Within r2SCAN+SOC, rhombohedral Pd₂AuSi₄ (space group R3̄m) is found to have an electronic density of states near the Fermi level (within about 0.2 eV) of 0.276 states/eV per atom.

Within r²SCAN, a slab model of the (110) surface of TaNi₂Al (thickness ≈ 13 Å, Co substituted for the outermost Ni) is found to have an electronic density of states near the Fermi level (within about 0.2 eV) of 0.652 states/eV per atom.

Within HISS, the (001) face of tetragonal Cr₂Rh₃ (space group I4/mmm) (9.1 Å thick layer) is found to have an electronic density of states near the Fermi level (within about 0.2 eV) of 0.538 states/eV per atom.

Within r²SCAN, the (110) face of tetragonal PdAuSn (space group I4mm) (10.0 Å thick layer) is found to have an electronic density of states near the Fermi level (within about 0.2 eV) of 0.266 states/eV per atom.

Within GGA-PBEsol, Sc3RhNi2 (space group P4/mmm) is found to have an electronic density of states near the Fermi level (within about 0.2 eV) of 0.529 states/eV per atom, a shear modulus (VRH average) of 52.73 GPa, an E_Hill of 139.3 GPa, an elastic constant C11 of 198.3 GPa, an elastic constant C12 of 94.44 GPa and an elastic constant C13 of 96.84 GPa.

A slab model of the (100) surface of HfTi₂Al₂ (~7 Å thick, indexed on the ordered crystal's axes, outermost Al replaced by In) was studied in GGA-PBEsol, where its electronic density of states near the Fermi level (within about 0.2 eV) equals 1.168 states/eV per atom.

The (110) face of cubic SnPtGe (space group F4̄3m) (11.0 Å thick layer) was studied in r2SCAN+SOC (remark: doubtful), where its electronic density of states near the Fermi level (within about 0.2 eV) equals 0.392 states/eV per atom.

The (001) face of monoclinic Pd₇InSb₂As₂ (space group C2/m) (15.1 Å thick layer) was studied in SCAN+rVV10 (remark: doubtful), where its electronic density of states near the Fermi level (within about 0.2 eV) equals 0.420 states/eV per atom.

A (10-10) film of Mg6MnGa2 (about 14 Å thick (on the ordered crystal's own axes), with Al for the outermost Ga) was studied in HSE06, where its electronic density of states near the Fermi level (within about 0.2 eV) equals 0.396 states/eV per atom, its electron spin polarization in an energy window around E_F equals -4.30 % and its highest spin magnetic moment among all atomic sites equals 4.358 μB.

The (110) face of tetragonal Ba₄Mg₅La (space group P4/mmm) (11.8 Å thick layer) was studied in GGA-PBEsol (remark: doubtful), where its electronic density of states near the Fermi level (within about 0.2 eV) equals 1.191 states/eV per atom.

monoclinic Ti₄CuSi₄ (space group C2/m) was studied in r²SCAN, where its electronic density of states near the Fermi level (within about 0.2 eV) equals 0.460 states/eV per atom.

Within GGA-PBEsol, the (0001) surface of MgIn6Sn2 (space group P-3m1) (9.9 Å film) (remark: doubtful) is found to have an electronic density of states near the Fermi level (within about 0.2 eV) of 0.650 states/eV per atom.

Within LDA, AmP (space group Fm-3m) is found to have an electronic density of states near the Fermi level (within about 0.2 eV) of 1.649 states/eV per atom, an average band velocity magnitude at E_F of 1.602 10⁵ m/s, an electron spin polarization in an energy window around E_F of 96.56 % and a highest spin magnetic moment among all atomic sites of 5.672 μB.

The (100) face of orthorhombic Y₂Co₂Zn (space group Immm) (4.0 Å thick layer) was studied in GGA-PBEsol, where its electronic density of states near the Fermi level (within about 0.2 eV) equals 0.965 states/eV per atom.

Within HISS, TlSe-type In₀.₅Ga₀.₅Se is found to have an electronic density of states near the Fermi level (within about 0.2 eV) of 0.059 states/eV per atom.

The (10-10) surface of PdNiSn2 (space group P-3m1) (13.9 Å film) was studied in r²SCAN, where its electronic density of states near the Fermi level (within about 0.2 eV) equals 0.494 states/eV per atom.